Computed values

## GaAl7N8 [Cm], Er on Ga's site, an ordered alloy
r²SCAN with HSE06 band edges results
maximum stable charge state: 1 e
lowest stable defect charge state: 0.00 e

## rearranged configuration of F-bearing a-Al2O3 after HF adsorption at 1.8 molecules/nm², removal of one surface atom as H2O(g), 1.11 nm² cell
r²SCAN+rVV10 results
remark: not checked against measurements; a rebuilt layer, which a real surface needn't reach; an upper bound; one patch of a glass that a learned potential made
minimum removal energy over the sites sampled, any ligands coming from the surface: 1.71 eV

## amorphous InGaZnO4 (a-InGaZnO4), In atom (bonded to 4 O and 1 H; to 5 O without the defect; 1.82 Å from the defect) at an O vacancy holding two H (charge +2; as one H on metal and a hydroxyl; the missing O was bonded to 3 In and 1 Zn; nearest metals In at 1.8 Å, Zn at 2.0 Å, In at 2.4 Å, In at 2.6 Å and Ga at 3.5 Å)
LAK on r²SCAN geometries results
remark: such values missed their lab check, which had only other elements; a learned potential made the glass; includes a lasting rearrangement of the glass
C_Q (e²qQ/h) of ¹¹⁵In: -80 MHz

## Al on Mo's site in a stack of monoclinic HfO2(010) between Mo(110) electrodes, in the electrode's outer plane at interface 1, at a site bonded to 10 Mo + 1 O, 9.4×10¹³ per cm²
DFT-PBEsol results
remark: one site in one model; only its sign was checked against measurements
change in electron barrier height, ΔΦ_B,n (positive = higher EWF): 0.01 eV

## H–Si(111) (one Si–H bond per surface Si), band of the N-C stretch of CH3 bonded to N (mixed with the C-C stretch of CH3 bonded to C; 3 modes per cell) at the reacting site after the step Si-H* + Hf(NEtMe)4 → Si-Hf(NEtMe)3* + HNEtMe, 1.2 nm² cell
rev-vdW-DF2 results
remark: the product may have lower forms
average length of the stretching bonds: 1.459 Å

## aqueous conversion of [Cu(H2PO2)(H2O)5]⁺ (octahedral, doublet, ligand bound by 1 O) to [Cu(H2PO2)(H2O)3]⁺ (square planar, doublet, ligand bound by 1 O), balanced by liquid water; ligand, in any protonation state: hypophosphite
ωB97M-V/SMD//B3LYP-D4 with no outer waters results
remark: not checked against measurements
Gibbs energy change under standard-state conditions at 25 °C: 15.4 kJ/mol

## interstitial H near the interface of SiO2 with GaN of either polarity, 4.8 Å into the GaN from interface 2, the N face, (000-1), of GaN against SiO2, bonded to 1 N at charge +1, bonded to 3 Ga at charge -1
DFT-r2SCAN results
remark: one site in one model; one charge is only metastable; the same calculation in HSE06 missed its lab check
(+1/0) charge transition level above the VBM of GaN: 3.10 eV

## a-Si3N4 with an areal density of 4.3 per nm² for NH2 and 4.3 per nm² for NH, reaction [C5H9O2]* + HfCp(NMe2)3 → NMe2* + [C5H9O2]Hf(C5H5)(NMe2)2 (HfCp(NMe2)3 = (cyclopentadienyl)tris(dimethylamido)hafnium) at a full inhibitor layer of pivalic acid (bound by tBuCOOH + NH2* → C5H9O2* + NH3; 3.4 per nm²), less one molecule per cell,, 1.16 nm² cell, gas at 10 Pa
transition-state theory on ωB97M-V//r²SCAN+rVV10 results
remark: not checked against measurements; from a constrained structure, not a true saddle; its edge-sharing tetrahedra may be unusually reactive; one patch of a glass that a learned potential made; the slab has a lower form; with estimated vibrations
log10 of the rate constant from the adsorbed state in s⁻¹ at 250 °C: -29.1

## gas-phase dissociative electron attachment e⁻ + MoMeCl2 → MoCl2⁻ + CH3
ωB97M-V//ωB97X-D3(BJ) results
remark: not checked against measurements
thermodynamic threshold energy at 0 K: 0.11 eV

## bilayer van der Waals heterostructure of SnS2 on HfS2 with parallel AbC BcA stacking, sites lettered from the bottom, anions in capitals, strained to a common lattice
HSE06 on r²SCAN+rVV10 geometries results
remark: not checked against measurements
computed bandgap energy: 2.03 eV

## pair of neutral K and Mn atoms in vacuum, lowest electronic state found, spin-unrestricted
scalar-relativistic ωB97M-V results
remark: unlike r2SCAN's
N↑ − N↓ at 1.2 Å separation: 2
N↑ − N↓ at 1.3 Å separation: 2
N↑ − N↓ at 1.4 Å separation: 2
N↑ − N↓ at 2.8 Å separation: 6
N↑ − N↓ at 3 Å separation: 6

## gas-phase reaction AlCl2(NEtMe) → AlHCl2 + MeN=CHMe
transition-state theory on r²SCAN-D4//PBE0-D3(BJ) results
remark: not checked against measurements; the saddle lies below the separated products
base-10 logarithm of the high-pressure limiting rate constant (in s⁻¹) at 200 °C: -1.2
base-10 logarithm of the high-pressure limiting rate constant (in s⁻¹) at 300 °C: 1.3
base-10 logarithm of the high-pressure limiting rate constant (in s⁻¹) at 400 °C: 3.0

## regular Ga-O bond near the interface of amorphous Al2O3 on β-Ga2O3(-201), 1.8 Å into the β-Ga2O3 from interface 1, total charge 0, reaction: Ga-O + H2 → Ga-H + H-O
DFT-HSE06 results
remark: one path at one site in one model; the products have a lower arrangement; not checked against measurements
energy of the final state with respect to the neutral site plus free H2: 3.11 eV

## 4H-SiC [P63mc], O on C's site next to interstitial F, 4H polytype, charge 0, spin 1/2, on the quasi-cubic site of C, about Cs symmetry, nucleus: Si with 4 C at 1.89 to 1.90 Å, 3.3 Å from the atom with the most spin
DD-PBE0 on HSE06 geometries results
remark: the isotropic part lacks core polarization
isotropic part of the ²⁹Si hyperfine tensor: -89.9 MHz
anisotropic ²⁹Si hyperfine constant b (A∥ = a + 2b): -2.03 MHz

## the gas-phase ion-pair formation e⁻ + GaMe2(NH2) → GaMe2⁺ + NH2⁻ + e⁻
B2GP-PLYP-D3(BJ)//ωB97X-D3(BJ) results
remark: not checked against measurements
thermodynamic threshold energy at 0 K: 9.21 eV

## a-InGaZnO (In:Ga:Zn = 4:2:3), O atom (bonded to 1 In and 2 Ga; 2.84 Å from the defect) at an O vacancy holding one H (charge +1; as H on metal; the missing O was bonded to 2 In and 2 Zn; nearest metals In at 2.0 Å, Zn at 2.2 Å, In at 2.3 Å, Zn at 2.6 Å and In at 3.4 Å)
DFT-r2SCAN results
remark: not checked against measurements; a learned potential made the glass; without the cell's charged background, about 0.2 eV higher per unit of positive charge; with the core hole its sign may differ
initial-state O 1s binding energy relative to the average for oxygen in the defect-free film: 0.43 eV
initial-state O 1s core-level binding energy shift relative to the same atom in the defect-free structure: 0.06 eV